Crystal	Space group	Case	Theory	Remark	Result
HfZrCo intermetallic	Ima2	-	r2SCAN with spin–orbit coupling	-	magnetocrystalline anisotropy constant 0.090 MJ/m³; E_MAE 0.031 meV per magnetic atom
Ir2VIn intermetallic	P4/mmm	-	r2SCAN meta-GGA	-	Ir-site V_zz 12.5 ×10²¹ V/m²; EFG asymmetry parameter η at the Ir site 0.22; size of the Ir NMR quadrupolar coupling C_Q 248 MHz; highest zero-field quadrupole resonance frequency of the Ir nuclei 125 MHz
manganese nickel germanide (MnNi12Ge3)	P4/mmm	-	r2SCAN with spin–orbit coupling	-	local orbital moment on Mn for spin quantisation along the c axis 0.013 Bohr magnetons; μ_orb of Mn (spins ∥ a) 0.015 Bohr magnetons
Sr4AuIn intermetallic	Pnma	197Au Mössbauer resonance	r2SCAN meta-GGA	-	QS(Au) -1.36 mm/s; Au-site V_zz -12.7 ×10²¹ V/m²; EFG asymmetry parameter η at the Au site 0.20
amorphous O60Y40	-	Y-site Ta	HSE06 hybrid DFT	this method missed its lab check; a learned potential made the glass	1σ site-to-site variation in the vertical trap level above E_V, charge state change 0 to +1 0.25 eV
Ti6FeIr	I4/mmm	-	r2SCAN meta-GGA	-	Ir-site V_zz -10.1 ×10²¹ V/m²; EFG asymmetry parameter η at the Ir site 0.00; size of the Ir NMR quadrupolar coupling C_Q 200 MHz; highest zero-field quadrupole resonance frequency of the Ir nuclei 99.9 MHz
monoclinic lithium stannate	-	valence-band holes	r2SCAN with spin–orbit coupling	-	peak relaxation-time-normalized power factor at 600 K 51 ×10¹⁰ W/(m K² s); peak relaxation-time-normalized power factor at 900 K 52 ×10¹⁰ W/(m K² s)
Sr5Ir2Zn5 intermetallic	C2/m	-	r2SCAN meta-GGA	-	Ir-site V_zz 13.7 ×10²¹ V/m²; EFG asymmetry parameter η at the Ir site 0.18; size of the Ir NMR quadrupolar coupling C_Q 269 MHz; highest zero-field quadrupole resonance frequency of the Ir nuclei 135 MHz
NiAs-type barium monoxide	P6_3/mmc	Ba interstitial, in the growth regime where the defect forms most readily	r2SCAN with HSE06 band edges	further charges may be stable	formation energy at the VBM for charge state +2 -1.39 eV
lanthanum platinum boride (La3Pt7B2)	R-3m	-	r2SCAN meta-GGA	-	B-site V_zz -0.01 ×10²¹ V/m²
Y4CSe	P2/m	-	r2SCAN meta-GGA	-	C-site V_zz -0.41 ×10²¹ V/m²; EFG asymmetry parameter η at the C site 0.56; Se-site V_zz -3.11 ×10²¹ V/m²; EFG asymmetry parameter η at the Se site 0.89
moskvinite-(Y) (KNa2YSi6O15)	-	evaluated at temperature T = 600 K	r2SCAN meta-GGA	-	heat-capacity-weighted anharmonic linewidth-to-frequency ratio in percent 4.8
hexagonal GST-225	P-3m1	-	r2SCAN with spin–orbit coupling	The undoped crystal's own electrons and holes change the coefficient by 10 μV/K or more up to 10¹⁸ per cm³ at 300 K, up to 10¹⁹ at 600 K and up to 10²⁰ at 900 K, and the second set's often at heavier doping and lower temperature too. Those values hang on the gap, and on giving electrons and holes the same relaxation time. r2SCAN usually makes a gap too narrow. HSE06 gives these bands a gap of 0.25 eV	relaxation-time-normalized electrical conductivity of the undoped crystal at 900 K 4.2 ×10¹⁸ per Ω m s
PuHCl3	P-1	-	r2SCAN+rVV10	-	absolute value of the spin moment μ_S at the Pu site (SOC included) 4.50 Bohr magnetons; total spin magnetic moment with spin-orbit coupling 4.85 μB per formula unit
WFe5Al2 intermetallic	I4/mmm	-	r2SCAN with spin–orbit coupling	-	orbital moment μ_L of Al for spins parallel to [0 1 0.17] -0.003 Bohr magnetons; μ_orb of Al (spins ∥ a) -0.001 Bohr magnetons
barium nickel ruthenium silicide (Ba2NiRuSi2)	P-4m2	-	r2SCAN+rVV10	-	ΔH_f -0.57 eV atom⁻¹
V3NiAu	I4mm	197Au Mössbauer spectrum	r2SCAN meta-GGA	-	QS(Au) -1.23 mm/s; Au-site V_zz -11.6 ×10²¹ V/m²; EFG asymmetry parameter η at the Au site 0.03
CaLaY2Co intermetallic	P4/mmm	-	r2SCAN meta-GGA	-	ħω_p 2.26 eV; r.m.s. Fermi speed 2.46 ×10⁵ m/s; ρλ 26.0 ×10⁻¹⁶ Ω m²; lowest plasma frequency ω_p 2.12 eV; maximum Drude plasma frequency 2.33 eV; ρλ product along the best axis 25.8 ×10⁻¹⁶ Ω m²
calcium tantalum oxide (CaTa4O11)	P6_322	mobile electrons	r2SCAN with spin–orbit coupling	-	peak relaxation-time-normalized power factor at room temperature 10 ×10¹⁰ W/(m K² s); peak relaxation-time-normalized power factor at 600 K 16 ×10¹⁰ W/(m K² s); peak relaxation-time-normalized power factor at 900 K 20 ×10¹⁰ W/(m K² s)
PZT 75/25 (Pb4Zr3TiO12)	P1	vacancy on the Zr sublattice, under growth conditions most conducive to the defect, on the 1a site at (0.14, 0.69, 0.37)	r2SCAN with HSE06 band edges	-	formation energy at the VBM for charge state +4 2.06 eV; formation energy at the VBM for charge state +3 2.90 eV
GaN (000-1) contacted by GdB2	-	-	r2SCAN meta-GGA	-	interface energy E_int -0.01 J/m²
CsPt(SO4)2	P-1	evaluated at temperature T = 300 K	r2SCAN meta-GGA	-	median τ_ph (heat carriers, highest-κ direction) 2.8 ps
Y2Sc2CBi2	I4/mmm	-	r2SCAN meta-GGA	-	T_Curie 187 K; T_MF 238 K; Weiss temperature θ_W 238 K; energy width of the spin-wave spectrum 437 meV
Rb2Na3ReO6	C2/m	F on O's site, site 4i at 0.3 0 0.67, in the growth that favours it most	r2SCAN with HSE06 band edges	further charges may be stable	formation energy at the VBM for charge state 0 0.15 eV